First-principles data

- TiSeTe in P3m1, no. 156: r2SCAN+rVV10 theoretical density 5.678 g/cm^3, average nearest-neighbor distance ⟨d_NN⟩ 2.617 Å, cell length a 3.655 Å, length of lattice vector c 6.430 Å, mean bond length between the Ti site and its 6 nearest neighbours 2.659 Å [measured: TiSeTe (CdI2 type, P-3m1): density 5.79 g/cm³ (X-ray diffraction)]
- Ga3BN3As in P3m1, no. 156: r2SCAN theoretical density 5.812 g/cm^3, average nearest-neighbor distance ⟨d_NN⟩ 1.870 Å, cell length a 3.229 Å, length of lattice vector c 10.66 Å, B-site bond distance averaged over the first neighbor shell 1.583 Å
- AuCuRb2C4 in Pmmm, no. 47: HSE06 theoretical density 3.692 g/cm^3, average nearest-neighbor distance ⟨d_NN⟩ 1.927 Å, cell length a 4.937 Å, lattice constant b 5.176 Å, length of lattice vector c 8.438 Å, average distance d_avg from Cu to the 2 nearest atoms 1.848 Å
- Al6TiZr in P-6m2, no. 187: r2SCAN theoretical density 3.803 g/cm^3, average nearest-neighbor distance ⟨d_NN⟩ 2.781 Å, cell length a 5.661 Å, length of lattice vector c 4.735 Å, mean bond length between the Zr site and its 12 nearest neighbours 2.871 Å
- LaPtGe in Fdd2: r2SCAN theoretical density 9.761 g/cm^3, average nearest-neighbor distance ⟨d_NN⟩ 2.748 Å, average distance d_avg from Pt to the 3 nearest atoms 2.492 Å
- BaCaMg4Sb2Bi2 in Cm: r2SCAN theoretical density 4.938 g/cm^3, average nearest-neighbor distance ⟨d_NN⟩ 2.989 Å, cell length a 17.94 Å, lattice constant b 4.788 Å, length of lattice vector c 8.252 Å, cell angle beta (conventional cell) 117.4 degrees
- AsBi5 in Cm, no. 8: r2SCAN+D3(BJ) theoretical density 9.027 g/cm^3, average nearest-neighbor distance ⟨d_NN⟩ 2.900 Å, cell length a 12.40 Å, lattice constant b 4.327 Å, length of lattice vector c 8.642 Å, cell angle beta (conventional cell) 117.3 degrees
- V2BC in Amm2, no. 38: r2SCAN theoretical density 6.052 g/cm^3, average nearest-neighbor distance ⟨d_NN⟩ 1.959 Å, cell length a 2.868 Å, lattice constant b 3.040 Å, length of lattice vector c 7.850 Å, mean bond length between the V site and its 7 nearest neighbours 2.218 Å